## Li3BaHoO4 (C2/m)
r2SCAN meta-GGA results
formation energy: -2.66 eV/atom